Calculated properties

compound & symmetry & experiment & method & energy of formation [eV/atom] \\
\hline
vacancy-ordered double perovskite potassium hexachlorotitanate(IV) & Fm-3m & formation enthalpy -2.012 eV/atom & r²SCAN+rVV10 & -2.15 \\
Si2Se & Pmmn & - & r²SCAN+D4 & -0.09 \\
zirconium antimonide Zr₃Sb & I-4 & - & r²SCAN+rVV10 & -0.59 \\
delafossite copper aluminum dioxide & R-3m & - & r²SCAN & -2.29 \\